First-principles data

r²SCAN gives La6AgSi2 (Immm) an average QTAIM charge of La of 0.85 e, an average QTAIM charge of Ag of -1.79 e and an average QTAIM charge of Si of -1.65 e.
r²SCAN predicts that AlTiPt2 (Pmmn) has an average QTAIM charge of Pt of -1.73 e, an average QTAIM charge of Ti of 1.57 e and an average QTAIM charge of Al of 1.89 e.
r²SCAN gives Co4Fe2Ge2C (I4/mmm) an average QTAIM charge of Fe of 0.51 e, an average QTAIM charge of Co of 0.09 e, an average QTAIM charge of Ge of -0.09 e and an average QTAIM charge of C of -1.21 e.
r2SCAN+rVV10 predicts that Zr7MnCs3Cl20 (R-3c) has an average QTAIM charge of Cs of 0.89 e, an average QTAIM charge of Mn of -2.02 e, an average QTAIM charge of Zr of 1.93 e and an average QTAIM charge of Cl of -0.71 e.
r2SCAN+rVV10 predicts that PuCdCl6 (C2/m) has an average QTAIM charge of Cd of 1.24 e, an average QTAIM charge of Pu of 2.27 e and an average QTAIM charge of Cl of -0.59 e.
r²SCAN gives Zn2Cu2Ni5 (P-1) an average QTAIM charge of Ni of -0.10 e, an average QTAIM charge of Cu of -0.01 e and an average QTAIM charge of Zn of 0.26 e.
r2SCAN+rVV10 predicts that TaLi2NaSe4 (P-42m) has an average QTAIM charge of Na of 0.86 e, an average QTAIM charge of Li of 0.88 e, an average QTAIM charge of Ta of 1.78 e and an average QTAIM charge of Se of -1.10 e.
r²SCAN gives SnPt2LaSb (P4/nmm) an average QTAIM charge of La of 1.64 e, an average QTAIM charge of Pt of -1.22 e, an average QTAIM charge of Sn of 0.52 e and an average QTAIM charge of Sb of 0.28 e.
r2SCAN+rVV10 predicts that Rb2PmBiS4 (P2/m) has an average QTAIM charge of Rb of 0.80 e, an average QTAIM charge of Pm of 1.96 e, an average QTAIM charge of Bi of 1.39 e and an average QTAIM charge of S of -1.23 e.
r²SCAN gives SnRh5Ge (P4/mmm) an average QTAIM charge of Rh of -0.27 e, an average QTAIM charge of Sn of 0.91 e and an average QTAIM charge of Ge of 0.43 e.
r²SCAN gives GaRhYCa (Amm2) an average QTAIM charge of Ca of 1.32 e, an average QTAIM charge of Y of 1.55 e, an average QTAIM charge of Rh of -1.88 e and an average QTAIM charge of Ga of -0.99 e.
r²SCAN predicts that In3IrRh2Y3 (P-62m) has an average QTAIM charge of Y of 1.68 e, an average QTAIM charge of Rh of -1.67 e, an average QTAIM charge of Ir of -1.72 e and an average QTAIM charge of In of 0.01 e.